Computed values

Calculations on ErTaC₂ in R3̄m, rhombohedral with r²SCAN yield an E_form of -0.7 eV per atom.

Calculations on PtIn₇Se₂₀ in P1, triclinic with r2SCAN+rVV10 yield an atomic volume of 28 A^3/atom.

With HSE, we obtain for CsSm₅Te₈ in C2/m, monoclinic (remark: 4f levels left out) a calculated E_gap of 1.5 eV.

With GGA-PBEsol, we obtain for Zr₈N₅ in P4̄m2, tetragonal an atomic volume of 15 A^3/atom.

Calculations on Mg3Ag4In in R-3m with r²SCAN yield an atomic volume of 18 A^3/atom.

With r2SCAN+rVV10, we obtain for CrTiTe₄ in C2/m, monoclinic an atomic volume of 27 A^3/atom.

With RPBE, we obtain for MnCoGa(112̄0) in P3m1, trigonal (slab: large) a DFT-RPBE adsorption energy E_ads of O of -0.541 eV.

Calculations on Mg₂Nb₂O₇ in P2₁/c, monoclinic with r²SCAN yield a ρ of 4.12 g/cm3, an energy above the lowest-energy combination of other phases of 78 meV atom⁻¹ and a cohesive energy per atom of 6.21 eV per atom.

With r²SCAN, we obtain for D022 HfAl₃(213) a work function of 4.0 eV.

With HSE, we obtain for HgGe₁₅Si₁₆S₄₈ in P1, triclinic a calculated E_gap of 2.5 eV.

Calculations on Cr₅Se₈ in C2/m, monoclinic with optB88-vdW yield a net magnetic moment μ of 0.0 μB/atom.

Calculations on Ga₂TeS₂ in Cc, monoclinic with r²SCAN yield an atomic volume of 25 A^3/atom.

Calculations on the (10-1) surface of CaAl2O4 in P21 (atoms: as cut, against: SiC) with band alignment (HSE06, as a correction to r2SCAN) yield a HSE06 conduction band offset relative to cubic SiC of 4.53 eV, a valence-band discontinuity ΔE_v seen by holes from cubic SiC (HSE06 hybrid functional) of -0.74 eV and a limiting injection barrier from cubic SiC (HSE06) of -0.74 eV.

With r2SCAN+rVV10, we obtain for AsS in Pbcn, orthorhombic a net magnetic moment μ of 0.0 μB/atom.

With r2SCAN+U ΔSCF, scaled to measurement, we obtain for BaGdCl₅ in C2/c, monoclinic an E_abs(Ce³⁺, lowest 4f→5d) of 3.56 eV and a Ce³⁺ 5d–4f emission energy of 3.42 eV.

With r²SCAN, we obtain for Ti₄ZnN₂(130) in Cmcm, orthorhombic a r2SCAN molecular adsorption energy of NH₃ of -1.13 eV.

Calculations on the neutral point defect V(Pd) in C11b Zr₂Pd with r2SCAN with the RPA's correction yield a palladium vacancy energy E_vac with the random-phase approximation (RPA) correction of 2.43 eV.

With a hydrogen-like model (on r2SCAN's band mass), we obtain for Sn on P's site in Cu3POSe3 in Cm (remark: a hydrogen-like estimate) a defect acceptor level above the valence band edge of 0.06 eV and a deepest defect energy level (above the VBM or below the CBM, whichever is closer) of 0.06 eV.

Calculations on a neutral O vacancy in Hf3ZrO8 in P1 with r²SCAN yield a change in net magnetic moment per vacancy of 0.00 μB.

With HSEsol, we obtain for wurtzite-stannite Ag₂HgSnSe₄ a net magnetic moment μ of 0.0 μB/atom.

Calculations on the point defect Cuᵢ in RhBO₃ in R3̄c, rhombohedral with the study of a defect (r2SCAN, against HSE06's band edges) yield a ΔE_f of the defect at midgap under optimal growth conditions for its formation of 4.77 eV and a Cu_i formation energy (E_F at midgap, elemental Cu reference) of 4.64 eV.

With GGA-PBEsol, we obtain for Sc₂AsSe in P6₃/mmc, hexagonal a net magnetic moment μ of 0.0 μB/atom.

Calculations on Zr₂Ge(110) in I4/mcm, tetragonal with r²SCAN yield a surface energy of 2.2 J/m².

Calculations on CoPd₆Cu in Fm3̄m, cubic with r²SCAN yield a ρ of 11.12 g/cm3, an energy above the lowest-energy combination of other phases of 30 meV atom⁻¹, a cohesive energy per atom of 4.17 eV per atom and an electronic density of states at the Fermi level N(E_F) of 1.13 per eV per atom.

Calculations on the neutral point defect V(Si) in Ca₃SiO₅ in P6₃mc, hexagonal with r²SCAN yield a change in net magnetic moment per vacancy of 2 μB.

With r²SCAN, we obtain for spinel ZnGa2O4 in Fd-3m an atomic volume of 10 A^3/atom.

Calculations on the (213) surface of BaAgInSn2 in I4mm with r2SCAN+rVV10 yield a surface energy of 0.8 J/m².

Calculations on SrCaNi in P21/m with r2SCAN+rVV10 yield a net magnetic moment μ of 0.0 μB/atom.

With r2SCAN+rVV10, we obtain for chalcopyrite AgInS2 in I-42d a minimum site-exchange energy of two unlike atoms of 1.24 eV.

With r2SCAN+rVV10, we obtain for the (111) surface of Tl3GdBr6 in C2 a surface energy of 0.2 J/m².

Calculations on Sc4V2O9 in P-3c1 with r2SCAN+U yield an E_form of -3.4 eV per atom.

With r2SCAN+U, we obtain for grattarolaite (Fe3O3(PO4)) in R3m a net magnetic moment μ of 0.0 μB/atom.